First-principles data

Ag2YZn2 [I4/mmm, No. 139] / hybrid DFT (HSE06) / calculated bandgap: 0.00 eV
Ag3Te8Y3Zr [R-3m, No. 166] / DFT-PBEsol / bulk modulus B0: 49 GPa
MoNbSSe3 [P3m1, No. 156] / rVV10 / atomic volume: 21.4 Å³ per atom
AlBiO2S [P4mm, No. 99] / DFT (LDA) / heat of formation: -1.82 eV atom⁻¹
BaZnBO3F [P-6], +1% biaxial strain in the (11-20) plane / DFT-PBEsol / softest optical mode frequency at q = 0 (negative if unstable): 106.6 cm-1 / mean electronic dielectric constant ε∞: 3.113 / directionally averaged long-wavelength refractive index: 1.764
AlN2Ta4Zn [P-6m2, No. 187] / PET-OMat-S (machine-learned potential) / softest optical mode frequency at q = 0 (negative if unstable): 54.89 cm-1
HfMg2O4 [C2/m, No. 12], -2.25% biaxial (100) strain at constant perpendicular cell length / DFT (r2SCAN) / calculated minimum direct energy gap: 4.598 eV
AcCuO6Te [P312, No. 149] / r2SCAN+rVV10 / heat of formation: -1.88 eV atom⁻¹